Calculated properties

We ran r2SCAN+rVV10 on the (001) surface of CoO(OH) (Pnma) (no spin) and found that its surface energy σ is 1.3 J m⁻².
We ran DFT (r2SCAN) on niobium monofluoride (P$\bar{1}$) and found that its ΔH$_{f}$ is -2.0 eV atom⁻¹.